* rhombohedral SnGe3 (R3m, rhombohedral), -0.5% biaxial strain in the (0001) plane: DFT-HSE06 N(E) within ~0.2 eV of EF 0.016 states/eV per atom